With r2SCAN+rVV10, we obtain for the etch step (*N)3Si(NH2) + HF(g) + H2O(g) → (*N)2SiF(NH2) + *NH + H2O(g) (HF breaking the Si-N back bond, with H2O as the proton's relay) on NH$_2$/NH-terminated β-Si$_3$N$_4$(10$\bar{1}$0) (4.5 NH$_2$/nm², 4.5 NH/nm²) (1.32 nm² cell) (remark: not checked against measurements) a ΔE$_{rxn}$ with reactants and products at infinite separation of -0.60 eV and an overall reaction energy at the best site identified (reactants and products both separated) of -0.85 eV.